Computed values

[Au(H₂O)₄]³⁺ dissolved in water, square planar, singlet; B3LYP-D4/C-PCM with no outer waters; length of the shortest Au–OH₂ bond 2.005 Å; maximum Au–O(water) bond length 2.010 Å